Calculated properties

hydroxylated (-111) surface of monoclinic ZrO2 with 4.5 bridging OH groups per nm², F atom (bonded to Hf, and to Zr of the surface; one of 2 alike) of intact adsorbed HfF4, θ = 0.75 nm⁻²
functional: r2SCAN ΔSCF on r2SCAN+rVV10 geometries
remark: its lab check passed, but had no case like this; a bond of the surface opens
core-level F 1s binding energy (from the vacuum level of the adsorbate-free surface, calibrated to one measured line): 690.18 eV